Simulation summary

| Formula | Theory | Remark | Result |
|---|---|---|---|
| CuInSe2 with Cd impurities at 10^20.5 cm⁻³, obtained under growth conditions of T = 900 °C, anion share 1 and Cu share 1 | VASP (PBEsol with hybrid band edges) | a lower limit | log10 of the solubility limit in cm⁻³ 21.50 |
| lithium-doped ZnTe with a dopant concentration of 10^18.3 cm⁻³, annealed at 450 °C after growth at 1000 °C, an anion share of 0.75 and a hydrogen partial pressure of 10^0 bar | HSE (33% exact exchange) defect and phase energies in mass action | - | log10 of the solubility limit in cm⁻³ 20.46; supersaturation in energy terms -0.620 eV |